an unsupported (110) slab of rutile GeO2 (space group P42/mnm) containing 8 cation layers (bare) was studied in r²SCAN+rVV10 (remark: not checked against measurements), where its surface stress along the 2.88 Å cell edge (tensile positive) equals 4.38 N/m, its τ_⊥ (surface stress normal to the 2.88 Å cell edge, tension positive) equals -1.73 N/m and its surface shear stress magnitude along the 2.88 Å cell vector equals 0.00 N/m.